At the r2SCAN+rVV10 shifted to the HSE06 gap level, InLaSe2 (space group #166) shows a static refractive index n(0) of 2.84, an ε_inf of 8.06, an index of refraction at 589 nm of 3.28, an optical anisotropy Δn in the long-wavelength limit of 0.064, a birefringence at 589 nm of 0.208 and a direct absorption edge (α = 1 μm⁻¹) of 2.19 eV.